SiH3(NMe2) adsorbed on bare WC(0001), ending in W, molecular adsorbate, areal density 1.14 nm⁻² by r²SCAN+rVV10 => shortest bond from adsorbate Si to surface W 2.54 Å, shortest bond from adsorbate N to surface W 2.31 Å, shortest bond from adsorbate H to surface W 1.83 Å, largest change in Si-H bond length on adsorption 0.222 Å, largest change in Si-N bond length on adsorption 0.108 Å, largest change in C-N bond length on adsorption 0.025 Å